DFT results

Compound & Space group & System & Method & Remark & Result & observed \\
\hline
Al$_2$BeO$_6$Sn & Pnma & - & DFT-HSE06 & - & computed lowest direct bandgap 5.50 eV; ρ 5.01 g/cm3; signed distance to the hull of all other phases (positive above) 6 meV atom⁻¹ & - \\
WMoO3 & R3c & - & r²SCAN+U & - & bulk modulus B$_0$ 182 GPa & - \\
O$_2$V(M1) & - & - & r²SCAN+U & - & wavenumber of the softest optical phonon 102 cm-1 & - \\
Hg$_2$PdPt & I4/mmm & - & DFT-r2SCAN & - & r2SCAN square-wire resistivity ρ (w = 8 nm, T = 300 K) 13.3 μΩ-cm & - \\
Ga$_2$S$_3$ & R-3m & - & DFT-HSE06 & - & computed band gap 0.88 eV & Ga2S3 (Cc): band gap 3.4 eV \\
Y14Cu2P6S7 & R-3m & - & DFT-r2SCAN & - & magnetic moment per atom 0.00 μB/atom & - \\
Lu$_2$O$_3$Sc & Pmmn & spin-orbit: if heavy & the Boltzmann equation for a metal (on r²SCAN's electron-phonon coupling, with PBEsol's spin-orbit correction) & - & electron-phonon resistivity ρ$_e$-ph at T = 300 K 49.64 μΩ-cm; phonon-limited resistivity at 300 K along the most conductive direction (r2SCAN, with any spin-orbit correction) 30.51 μΩ-cm; resistivity anisotropy ρ$_{max}$/ρ$_{min}$ (r2SCAN, with any spin-orbit correction) 3.33; electron MFP at 300 K (r²SCAN, incl. SOC correction if any) 7.7 nm; τ$_{Drude}$ (300 K, r2SCAN, SOC-corrected where applicable) 18.5 fs; ρ(300 K) for 8 nm × 8 nm wire (r2SCAN, SOC-corrected where applicable) 54.9 μΩ-cm & - \\
Al$_2$La$_8$LuO$_{24}$Sc$_5$ & P-1 & - & DFT-r2SCAN & without LO-TO splitting & maximum zone-center phonon frequency (no LO-TO splitting) 701 cm-1 & - \\
Al$_2$Ge$_5$Ir$_2$Os & I4/mmm & (1 1 1) slab & DFT-r2SCAN & - & vacuum work function 4.56 eV & - \\
Ba2ZrTe2Se2 & Pbam & temperature: 900, bands: hse06, carriers: electrons, doping: 19 & phonons at Γ and the response to a field (r²SCAN+rVV10) & - & zero-frequency dielectric constant ε(0) given to AMSET 32.5; effective polar-optical-phonon (POP) energy 21 meV & - \\
perovskite CaMoO$_3$ & - & - & DFT-r2SCAN & - & magnetic moment per atom 0.00 μB/atom & - \\
CTeY$_2$ & R-3m & - & DFT-HSE06 & - & computed band gap 0.00 eV & - \\
B$_4$MoOs$_3$ & P-6m2 & - & DFT-r2SCAN & - & magnetic moment per atom 0.00 μB/atom & - \\
Cs$_3$F$_{16}$O$_2$P$_3$ & P-1 & element: O & BSE on r²SCAN & - & BSE core-exciton binding energy of the first O K-edge peak 7.2 eV; O K-edge XLD 16.84 Mb & - \\
As$_2$BeIn$_2$P$_2$Sn & Fmm2 & - & DFT-r2SCAN & - & magnetic moment per atom 0.00 μB/atom & - \\
Al$_6$Mg$_5$O$_{14}$ & R3 & - & DFT-r2SCAN & - & E$_f$ -3.10 eV atom⁻¹ & - \\
Li$_3$NbO$_{12}$Ti$_4$ & R3 & - & DFT-r2SCAN & - & magnetic moment per atom 0.00 μB/atom & - \\
HgTe$_4$Zn$_3$ & I-42m & (1 0 2) slab & r²SCAN+rVV10 & - & specific surface energy 0.39 J m-2 & - \\
HfS$_3$ & P2$_1$/m & - & r²SCAN+rVV10 & - & ρ 5.58 g/cm3; atomisation energy per atom 5.37 eV atom⁻¹ & density 5.7 g/cm³ \\
Mn$_3$SiW$_2$ & P6$_3$/mmc & - & DFT-r2SCAN & - & volume 12.7 Å³ per atom & - \\
CuO$_4$Tc & Cmcm & temperature: 600, bands: hse06, carriers: holes, doping: 19 & r²SCAN's bands fitted to HSE06's (with spin-orbit coupling) & - & energy gap E$_g$ of the band structure used, at the HSE06+SOC level 1.20 eV & - \\
Al$_3$Hf$_2$Ir & R-3m & (10-14) slab & DFT-r2SCAN & - & specific surface energy 2.14 J m-2 & - \\
GaO$_4$Sb & Cmmm & - & DFT-r2SCAN & - & volume 10.8 Å³ per atom & - \\
AlOs$_2$Ti & P4/mmm & (2 2 1) slab & DFT-r2SCAN & - & specific surface energy 3.07 J m-2 & - \\